Computed values

GGA-PBE gives the (010) surface of SiC (Cm) (4.2 Å film) a workfunction of 4.3 eV. In the lab, SiC (phase not stated) shows a work function of 3.5 eV (thermionic emission).
rev-vdW-DF2 gives an As-for-Se substitution (As_Se) (next to 3 Nb) in VNbSe2S2 (P3m1, #156) (site fraction 1/8) a cell parameter a of 3.341 Å, a unit-cell edge length c of 11.91 Å, a mean dopant–neighbour distance over the 3 closest atoms of 2.624 Å and a ΔV/V (per-atom volumes) of -0.925 %.
GGA-PBEsol gives a neutral Cu-on-Sn antisite (next to 2 Au and 4 Cu) in AuCu2Sn3 (P-1) (24-atom cell, from the pure elements) an E_form of 1.2 eV.
DFT-LDA gives substitutional Ga (Ga_In) in fcc indium (site fraction 1/27) a substitution energy of 0.2 eV.